Within r2SCAN, La2Zn [I4/mcm] is found to have an average volume per atom of 28.5 Å^3/atom.

Within HSE06@PBE, a 2D sheet of ordered SnSe1.25S0.75 [Cm] (3 layers) is found to have a calculated energy gap of 1.41 eV.

Within HSE06+D3(BJ), the (11-20) surface of HgCd2S2Se [P3m1] (8.4 Å film) is found to have an EA of 4.18 eV.

Within r2SCAN, the Hf(Y) defect in AuCu3-type YSn3 [Pm-3m] (25% Hf) (remark: doubtful) is found to have a near-Fermi-level density of states (DOS, window half-width ≈ 0.4 eV) of 0.499 states/eV per atom.

a (311)-oriented diamond cubic Sn surface (11.8 Å film, hydrogen-capped) was studied in SevenNet-0 (machine-learned potential), where its surface energy referenced to the bulk and molecular H2 equals 0.551 J m⁻².

InGa2As3 [Cmc21] was studied in PBEsol, where its formation energy from the elements equals -0.25 eV atom⁻¹.

Within PBEsol, the v(Zn) (q = 0) defect (site 4 of 5) in ordered ZnS0.6Se0.4 [Cm] (30-atom cell) (remark: doubtful) is found to have a net spin magnetisation per cell of 0.306 μB and a largest atomic spin magnetic moment of 0.037 μB.

A neutral Cl vacancy (next to 8 Cl, 2 Lu and 1 Y) in YLuCl6 [P-6] (24-atom cell, from the pure elements) was studied in PBE (remark: doubtful: it includes the strain energy of another functional's geometry), where its defect formation energy equals 4.29 eV.

The In(Sn) defect in a sheet of HfSnSe4 (16.7% In) was studied in PBEsol, where its thickness t measured between outermost atomic centres equals 3.311 Å, its ⟨dNN⟩ (dopant site, 6-fold coordination) equals 2.760 Å and its relative variation of the area per atom equals -0.230 %.

Within r²SCAN+rVV10, the Sb(Nb) defect in NbWTe4 [P-6m2] (1 in 4) (remark: doubtful: it includes the strain energy of another functional's geometry) is found to have a ΔE_sub of 2.81 eV.

Measurements on bulk YN (Fm-3m) find a band gap of 1.5 eV. a (001)-oriented rock-salt YN surface [Fm-3m] (9.7 Å film) was studied in PBE, where its calculated energy gap equals 0.23 eV.

Within PBE, the Sn(Si) (q = 0) defect in ordered MgSn0.5Si0.5N2 [I-4] (40-atom cell, from the pure elements) is found to have a defect formation energy of 3.64 eV.

Within LDA, a (100)-oriented NiZnAl4 surface [I422] (15.1 Å film) is found to have a near-Fermi-level density of states (DOS, window half-width ≈ 0.2 eV) of 0.381 states/eV per atom.

Within r²SCAN+rVV10, the Nb(W) defect in ordered W0.5Mo0.5S2 [P-6m2] (1 in 4) (remark: doubtful: it includes the strain energy of another functional's geometry) is found to have a ΔE_sub of -0.89 eV.

The v(P) (q = 0) defect (site 1 of 5) in ordered In0.4Ga0.2Al0.4P [Cm] (30-atom cell) was studied in HSE06 (remark: doubtful), where its calculated largest gap near EF equals 0.590 eV, its net spin magnetisation per cell equals 0.500 μB and its largest atomic spin magnetic moment equals 0.046 μB.

Within PET-OMat-S (machine-learned potential), ScAuGe [F-43m] is found to have a compression modulus of 102 GPa.

SrCeO3 [P3m1] was studied in HSE06, where its calculated lowest direct bandgap equals 3.542 eV.

The Al(As) (q = 0) defect (next to 1 Al and 3 Ga) in GaAl5N3As3 [P3m1] (48-atom cell, from the pure elements) was studied in PET-MAD-S 1.6 (machine-learned potential), where its defect formation energy equals 2.20 eV.

a (100)-oriented NbWO4 surface [Cmmm] (7.0 Å film) was studied in PET-MAD-S 1.6 (machine-learned potential), where its specific surface energy equals 1.82 J m⁻².

The Si(In) defect (next to 1 S and 3 Te) in In2Te2S [Cm] (1 in 12) was studied in PET-OMAD-S (machine-learned potential), where its ΔE_sub equals 0.91 eV.

A neutral H vacancy (12-fold site) in Sr2H3I [P-3m1] (24-atom cell, from the pure elements) was studied in LDA (remark: doubtful: it includes the strain energy of another functional's geometry), where its defect formation energy equals 1.11 eV.

The Ba(K) defect in K2NiO2 [I4/mmm] (under -1% of biaxial strain in the (001) plane, 1 in 10) was studied in PBEsol, where its net spin magnetisation per cell equals 9 μB and its largest atomic spin magnetic moment equals 1.141 μB.

The (010) surface of GaAl3As3Sb [Cm] (6.1 Å film) was studied in PBE0@PBE (remark: doubtful: the step to a band edge, which was taken from another method's bands, may not hold here), where its EA equals 4.50 eV.

Within LDA, InGa2AlO6 [Cm] (remark: doubtful: it includes the strain energy of another functional's geometry) is found to have an alloy formation enthalpy from the Cm parent compounds Ga3AlO6 and In3AlO6 of -6.383 meV/atom.

Within AM05, ordered Ga0.5Al0.5Sb [R3m] is found to have a calculated energy gap of 0.30 eV.

A (001) film of NiSi (about 11 Å thick, with Pt for the outermost Ni) was studied in PBEsol, where its vacuum work function equals 4.65 eV.

Within r²SCAN+rVV10, the S(N) defect (site 3 of 4) in HfTi6N7 [I4/mmm] (14.3% S) is found to have a near-Fermi-level density of states (DOS, window half-width ≈ 0.4 eV) of 0.368 states/eV per atom.

A neutral Au vacancy in Au2Ag [Immm] (27-atom cell, Ag-rich) was studied in PBEsol, where its defect formation energy equals 0.67 eV.

Within PBEsol, the (11-20) surface of MgBe2As2 [P-3m1] (7.5 Å film) is found to have a VBM depth below vacuum of 4.84 eV.

a (11-20)-oriented PbSnSb2 surface [P-6m2] (7.7 Å film) was studied in LDA, where its specific surface energy equals 0.41 J m⁻².

Within r2SCAN, the Nb(Ti) defect (site 3 of 3) in TiSiC2 [P3m1] (1 in 9) is found to have a lattice constant a of 3.196 Å, a lattice parameter c of 15.99 Å, a ⟨dNN⟩ (dopant site, 4-fold coordination) of 2.030 Å and an atomic volume change ΔΩ/Ω0 of 0.654 %.

The v(As) (q = 0) defect in ordered AlP0.5As0.5 [R3m] (under +1.2% of biaxial strain in the (0001) plane ({111} on the underlying cubic axes), 52-atom cell) was studied in rSCAN, where its net spin magnetisation per cell equals 1 μB and its largest atomic spin magnetic moment equals 0.142 μB.